Computed values

| compound | system | functional | remark | result |
|---|---|---|---|---|
| In-Ga-Zn oxide (amorphous, 1:1:4 metal atomic ratio) | In atom (bonded to 5 O; 3.74 Å from the defect) at an O vacancy (charge 0; the missing O was bonded to 1 In and 3 Zn; nearest metals Zn at 1.5 Å, Zn at 1.6 Å, Zn at 1.6 Å, In at 2.4 Å and Zn at 3.6 Å) | HSE06 on r2SCAN geometries | such values missed their lab check, which had only other elements; a learned potential made the glass | ¹¹⁵In NMR quadrupolar coupling parameter C_Q 162 MHz |
| low-density non-crystalline InGaZnO4 (mass density 4.75 g/cm³) | O atom (bonded to 2 In, 1 Ga and 1 Zn; 3.21 Å from the defect) at an O vacancy holding one H (charge +1; as H on metal; the missing O was bonded to 2 In and 1 Ga; nearest metals Ga at 1.7 Å, In at 2.2 Å, In at 2.3 Å, Ga at 3.0 Å and Zn at 3.1 Å) | LAK on r2SCAN geometries | such values missed their lab check; a learned potential made the glass | C_Q(¹⁷O) 4.13 MHz |